{"formula": "Ge4S7Se", "sg": "R3m", "case": "neutral Ge-site vacancy (V(Ge)) (next to 6 S), 24-atom cell, μi = μi(pure element)", "xc": "MACE-MPA-0 (machine-learned potential)", "defect formation energy [eV]": 4.2}
{"formula": "Co-Ag-Cu compound CoAgCu", "sg": "P3m1", "case": "Mn dopant on a Co site (Mn(Co)), sublattice concentration 1/9", "xc": "PBEsol", "remark": "not the ground state", "density of states within about 0.4 eV of the Fermi level [states/eV per atom]": 0.776, "spin polarisation near the Fermi level [%]": -60.53, "net spin moment of the cell [μB]": 16.77, "largest spin moment on one atom [μB]": 3.480}
{"formula": "AlBN2", "case": "(11-20)-oriented slab, ≈7 Å thick, N → As substitution at the outermost N sites", "xc": "PBE+D3(BJ)", "calculated band gap [eV]": 1.4}
{"formula": "Ga2Al2N3P", "sg": "Cm", "case": "neutral N-on-P antisite (N(P)), periodic cell with 32 atoms", "xc": "LDA", "density of states within about 0.4 eV of the Fermi level [states/eV per atom]": 0.028}
{"formula": "HfO2", "sg": "P42/nmc", "case": "(100) surface, 5.3 Å film", "xc": "HSE06@PBE", "ionization energy [eV]": 5.8}
{"formula": "aluminum vanadium carbide (AlVC2)", "sg": "R3m", "xc": "PBEsol", "lattice constant a [Å]": 3.251, "lattice constant c [Å]": 15.29}
{"formula": "potassium sodium niobium sulfide (K2NaNb3S9)", "sg": "P3m1", "xc": "PBE", "energy of formation [eV/atom]": -0.9}
{"formula": "Si2GeSn", "sg": "P3m1", "case": "(11-20) slab, 8.1 Å thick hydrogen-passivated film", "xc": "PBE", "ionization energy [eV]": 4.7}
{"formula": "GeSSe", "sg": "P3m1", "case": "neutral S-site vacancy (V(S)) (site 2 of 2), periodic cell with 24 atoms", "xc": "r2SCAN+rVV10", "density of states within about 0.4 eV of the Fermi level [states/eV per atom]": 0.168}
{"formula": "indium gallium aluminum nitride (In3Ga2AlN6)", "sg": "P3m1", "xc": "LDA", "calculated widest gap near the Fermi level [eV]": 0.578, "calculated gap between filled and empty levels [eV]": 0.578}
{"formula": "Fe-Pt-Ni compound Fe2PtNi9", "sg": "P-3m1", "xc": "PBE", "energy of formation [eV/atom]": -0.1}
{"formula": "silver zinc tin oxide (Ag2ZnSnO4)", "sg": "C2/m", "case": "(010) slab, thickness t = 6.4 Å", "xc": "PBE", "electron affinity [eV]": 5.0}